DFT results

According to r2SCAN, HfZrO₄ (hafnium zirconate) in P2₁/c, monoclinic has a ΔHf of -3.72 eV/atom.